Calculated properties

RP-type layered perovskite Ba4Hf3O10, (001) film at +2% biaxial strain, space group Cmce, the ideal Ruddlesden-Popper cell's axes a ≤ b, single domain at 0 K and fixed strain; LDA (remark: not checked against measurements; functionals give different space groups); secant permittivity along the film normal between ±1 MV/cm 22.2; induced out-of-plane polarisation at a field of 1 MV/cm 1.88 μC cm⁻²; energy-storage density W at 1 MV/cm normal to the film 0.94 J/cm³
amorphous Ga-Zn mixed oxide with a molar Ga-to-Zn ratio of 5:1, O atom (neighbours Ga at 1.80 Å (which has 4 O), Ga at 1.80 Å (4 O); 2.58 Å from the defect) at an O vacancy with one H 2.9 Å away (charge -1; as H on metal; the missing O was bonded to 3 Ga; the metals nearest to the vacant site are Ga at 1.5 Å, Ga at 1.6 Å, Ga at 2.1 Å, Ga at 3.1 Å and Ga at 3.5 Å); LAK ΔSCF on r2SCAN geometries (remark: not checked against measurements; a learned potential made the glass; metals trap two of the electrons; without the cell's charged background, about 0.2 eV higher per unit of positive charge); O 1s XPS binding energy shift vs. the mean over O atoms in the defect-free film -0.72 eV
Ru (ruthenium) [P6_3/mmc], N–vacancy defect pair (N(i)–Va(Ru)); PBEsol (remark: not checked against measurements); ΔE_f relative to the most stable N site 1.72 eV
hydroxylated (111) surface of bixbyite-type In2O3 with a bridging OH coverage of 3.4 nm⁻², surface In atom (bonded to 5 O, and to O of the adsorbate; 1.4 Å below the adsorbate-free surface's top heavy atom; one of 2 alike) beside the adsorbed product of the step O-H* + Ti(OiPr)4 → O-Ti(OiPr)3* + iPrOH, coverage 0.56 per nm²; r2SCAN ΔSCF on r2SCAN+rVV10 geometries (remark: its lab check passed, but had no case like this; the product may have lower forms); In 3d5/2 relative binding energy (substrate line set to zero) 0.17 eV; initial-state term of ΔE_B(In 3d5/2) relative to the substrate line 0.13 eV; final-state (screening) contribution to the In 3d5/2 binding energy shift from the substrate line 0.04 eV
surface-fluorinated monoclinic HfO2(-111) (F areal density 18.3 nm⁻²), one impact of a neutral 25 eV Ne atom, incident along the normal, aimed at a point 0.1 Å from the highest Hf atom, on a line that passes 0.54 Å from F 1.8 Å above the top and 0.10 Å from Hf at the top, slab at 0 K; r2SCAN+rVV10 on r2SCAN geometries (remark: not checked against measurements; one trajectory, not a mean); energy of the relaxed post-impact slab and all outgoing species at rest, relative to the initial slab plus the isolated projectile 2.49 eV
low-cristobalite SiO2(101) carrying 4.9 single (Q³) SiOH groups per 100 Å², reaction O-WF5* + tBuOH → O-WF4(OtBu)* + HF (co-reactant's ligand exchange; following O-H* + WF6 → O-WF5* + HF; the grafted W is bonded to one O of the surface), 1.63 nm² cell; r2SCAN+rVV10 (remark: this method missed its lab check on barriers; a higher saddle may lie on the way); energy barrier relative to the adsorbed reactants 1.06 eV; TS energy relative to isolated reactants 0.05 eV; ΔE‡_rev (adsorbed products → TS) 0.71 eV
reaction Ru(chd)(CO)3* → Ru(cyclo[CH2CHCHCHCHCH])(CO)3* + H* on Al/Ru-terminated RuAl(110), chd: 1,3-cyclohexadiene; r2SCAN+rVV10//rev-vdW-DF2 (remark: this method puts whole depositions too far uphill; a ligand is bound by another atom than usual; the slab's lower magnetic state isn't used); Δ_rE for separately adsorbed species -0.52 eV
zinc-blende boron nitride, Zn replacing B, charge 0, spin 1/2, about C3v symmetry, nucleus: B with 4 N at 1.53 to 1.57 Å, 1.53 Å from the atom with the most spin, mean of 3 alike; r2SCAN on HSE06 geometries; ¹¹B quadrupolar coupling constant C_Q 0.30 MHz; local spin population from Voronoi analysis -0.005 electrons
H diffusion in bulk bcc Nb; RPBE (remark: the same calculation in r2SCAN missed its lab check); E_m of interstitial H 0.15 eV
reaction Pt(CH3)3(Cp)* → Pt(CH2)(CH3)2(Cp)* + H* on Si-terminated PtSi(011) (axes b < a < c) precovered with 3.8 CH3 per nm², 1.58 nm² cell; RPBE//rev-vdW-DF2 (remark: it binds differently on the clean surface); E_TS(covered) − E_TS(clean), both relative to the gas phase 0.52 eV
NH2/NH-terminated a-Si3N4 (4.3 NH2 nm⁻², 4.3 NH nm⁻²), etch step (*N)SiF3 + HF(g) + NH3(g) → *NH + NH3(g) + SiF4(g) (HF breaking the last Si-N back bond, with NH3 as the proton's relay; once the site has reacted with 2 HF), at the Si that starts bonded to F at 1.58, F at 1.58, F at 1.58 and N at 1.67 Å, whose 1.67 Å bond breaks, 1.16 nm² cell; rev-vdW-DF2//r2SCAN+rVV10 (remark: not checked against measurements; one patch of a glass that a learned potential made; one site of one small amorphous model; the surface is metastable, as it has a lower form); simultaneous adsorption energy of both reactant molecules (below zero when bound) -1.30 eV
V_O near the nitrided SiO2/polar-face 4H-SiC interface, 0.4 Å into the amorphous SiO2 from interface 1, the Si face, (0001), of 4H-SiC against nitrided SiO2, total charge 0, reaction: Si-Si + HCl → Si-Cl + H-Si; r²SCAN (remark: one path at one site in one model; may include a change elsewhere in the stack; not checked against measurements); relative energy of the initial state (zero: separated neutral site and HCl gas molecule) 0.17 eV; ΔE_TS vs. neutral site + HCl(g) 0.90 eV; final-state energy on the reaction path, measured from the unreacted neutral site and isolated HCl -0.89 eV
initially bare ZrN(100), after replacing 7.2 N per nm² by 2 O each, 0.84 nm² cell; r2SCAN+rVV10 (remark: a rebuilt layer, which a real surface needn't reach; from a provisional projection); bond-averaged O-Zr ICOHP for added O atoms with Zr coordination number 2 -6.29 eV; avg. O-Zr bond order from ICOBI, added O on 2 Zr 0.91
initially bare MgO(100), then modified (O replaced by 2 Cl: 0.7 per nm²), recoil ejection of MgCl from the surface, kick along the outward normal to the group MgCl as a whole with ligands that it shared with its neighbours, which has 4 Mg-O and 3 Cl-Mg bonds to the surface and whose Mg lies 2.45 Å below the highest atom, 1.41 nm² cell at 0 K; PBEsol on r2SCAN geometries (remark: not checked against measurements); unrelaxed removal energy of neutral MgCl (all atoms fixed) 10.16 eV
amorphous In-Ga-Zn oxide (In:Ga:Zn = 5:1:6), O atom (neighbours Zn at 2.01 Å (which has 4 O), In at 2.09 Å (4 O), In at 2.24 Å (5 O), In at 2.28 Å (6 O); 2.61 Å from the defect) at an O vacancy (charge 0; the missing O was bonded to 3 In and 1 Zn; nearest metals Zn at 1.6 Å, In at 2.1 Å, In at 2.3 Å, In at 2.8 Å and In at 2.9 Å); HSE06 on r2SCAN geometries (remark: such values missed their lab check; a learned potential made the glass); ¹⁷O quadrupole coupling constant (C_Q) 3.18 MHz; η_Q 0.83
diamond-cubic Ge [Fd-3m], C on Ge's site next to N on Ge's site, at the measured lattice, charge 0, spin 1/2, about C3v symmetry, nucleus: Ge with 4 Ge at 2.45 Å, 5.78 Å from the atom with the most spin, mean of 3 alike; HSE06 (remark: the isotropic part lacks core polarization); isotropic component of the germanium-73 hyperfine tensor -3.09 MHz; ⁷³Ge dipolar hyperfine constant T (A∥ = a_iso + 2T) -0.92 MHz